Simulation summary

| formula | space group | method | r2SCAN gap without SOC [eV] | experiment |
|---|---|---|---|---|
| C15H16O2 | P21 | r2SCAN | 3.55 | - |
| CuRbS3Ti | P21/m, no. 11 | r2SCAN | 0.31 | - |
| ordered K0.25Na0.75Br | Cmmm, no. 65 | r2SCAN | 4.94 | - |
| Cs3Rb2KF6 | C2/m | r2SCAN | 6.33 | - |
| AlBr7Zr | Pc, no. 7 | r2SCAN | 3.49 | - |
| BaF6Pb | R-3m, no. 166 | r2SCAN | 3.86 | - |
| Ba3InSb3 | Cmce, no. 64 | r2SCAN | 0.48 | - |
| Tl2CdBr2F2 | I4/mmm | r2SCAN | 2.48 | - |
| H8K2SrZn2 | R-3m, no. 166 | r2SCAN | 4.30 | - |
| BaSeS2 | C2/c | r2SCAN | 0.92 | - |
| Ca2LaSbO6 | P21/c | r2SCAN | 4.29 | - |
| Ba3CaGe2 | Ibam | r2SCAN | 0.17 | - |
| AcAgO6Se2 | R-3, no. 148 | r2SCAN | 3.95 | - |
| K2MoO6Se | P21/c, no. 14 | r2SCAN | 3.80 | - |
| C2H6Zn | P21/c, no. 14 | r2SCAN | 4.69 | - |
| O3PTl | P21/c, no. 14 | r2SCAN | 4.29 | - |
| Aurivillius-phase Bi2O9W2 | Pbcn, no. 60 | r2SCAN | 2.82 | Bi2O9W2 (aurivillius-like): band gap 3.0 eV |
| Sr2O(SO4) | C2/m | r2SCAN | 3.56 | - |
| C16H20FNO2 | P1, no. 1 | r2SCAN | 4.32 | - |
| Se4Tl3V | I-43m, no. 217 | r2SCAN | 1.77 | - |
| Br3CaCs | I4/mcm, no. 140 | r2SCAN | 5.39 | - |
| Br6LiPRb2 | Fm-3m, no. 225 | r2SCAN | 2.15 | - |
| AuCl4Fr | C2/c, no. 15 | r2SCAN | 2.01 | - |
| AgBiSr2 | Fm-3m, no. 225 | r2SCAN | 0.10 | - |
| Cs2Cd2S3 | C2/m | r2SCAN | 1.91 | - |
| Cd2F8Zr | I-42m, no. 121 | r2SCAN | 5.44 | - |
| alpha-PbO2-type F2Mg | - | r2SCAN | 8.27 | F2Mg (P42/mnm): band gap 12.0 eV |
| CaO8S2Zn | C2/m, no. 12 | r2SCAN | 5.78 | - |
| C6K2N6Pt | P-31m, no. 162 | r2SCAN | 6.06 | - |
| ClHgPo | C2/m, no. 12 | r2SCAN | 0.33 | - |
| F6Ga2Zr | C2/m, no. 12 | r2SCAN | 2.31 | - |
| CsMoO2Cl3 | Imma | r2SCAN | 1.92 | - |